Simulation summary

rocksalt MgO, coherently strained (111) film, biaxial ε<sub>∥</sub> = -1%, R-3m symmetry by r2SCAN+rVV10 (remark: not checked against measurements) → average Mg–ligand bond length 2.082 Å, min. Mg bond length 2.082 Å, Mg-site ECoN 6, max. Mg displacement from ideal site 0.00 Å, max. O displacement from ideal site 0.00 Å
w-MgTe with a 180° domain wall on (10-10), IDB* zigzag inversion domain boundary, +3% biaxial strain perpendicular to the c axis by r2SCAN+rVV10 → mean bond length d<sub>av</sub> of Mg away from the domain wall 2.824 Å, mean bond distance around Mg atoms at the domain wall 2.824 Å, d<sub>mean</sub>(Mg) at the domain-wall-motion transition state 2.813 Å
rutile TiO2 with 1 Mg for Ti and 1 O vacancy in 8 formula units, lowest arrangement found, (001) film at 0% biaxial strain, space group Cm by r2SCAN+rVV10 (remark: not checked against measurements) → average Mg–ligand bond length 1.989 Å, min. Mg bond length 1.973 Å, Mg-site ECoN 5, max. Mg displacement from ideal site 0.14 Å, average Ti–ligand bond length 1.931 Å, min. Ti bond length 1.745 Å